Simulation summary

Crystal; System; Method; Remark; ⁶⁷Zn C_Q [MHz]
reduced-density amorphous InGaZnO4 (ρ = 5.53 g cm⁻³); Zn atom (bonded to 4 O at 1.89 to 2.08 Å), quenched sample no. 7, free of defects; LAK on r2SCAN geometries; "such values missed their lab check; a learned potential made the glass"; 22.1